Computed values

compound	symmetry	functional	remark	heat of formation [eV/atom]
TaVMo	Imma	r²SCAN+SOC	-	-0.15
PtSc₆Se₂	P6̄2m	r²SCAN+SOC	doubtful: it includes the strain energy of another functional's geometry	-1.09
Zr4N4AtI3	Fmm2	rev-vdW-DF2	-	-1.63
NiPd₉Sn₂	P4/mmm	HSE06	not the ground state; doubtful: it includes the strain energy of another functional's geometry	-0.40